tetragonal Mn₂NiAg (P4/mmm, No. 123) by PW91 -> density of electronic states g(E) within roughly 0.2 eV on either side of the Fermi level 0.609 states/eV per atom, avg. Fermi velocity vF 3.827 10⁵ m/s, degree of spin polarisation around EF -50.06 %, largest local magnetic moment (spin contribution) 3.887 μ_B
Sb, film with its surfaces parallel to the (0001) planes, approx. thickness 15 Å, As instead of the outermost Sb by LDA -> density of electronic states g(E) within roughly 0.2 eV on either side of the Fermi level 0.155 states/eV per atom
monoclinic Sn₄Ge₃(001) (C2/m, No. 12), t_film = 12.1 Å by LDA (VWN) -> density of electronic states g(E) within roughly 0.2 eV on either side of the Fermi level 0.430 states/eV per atom
monoclinic CaAl₂C₂(110) (P2/m, No. 10), t_film = 7.5 Å by PBE -> density of electronic states g(E) within roughly 0.2 eV on either side of the Fermi level 0.283 states/eV per atom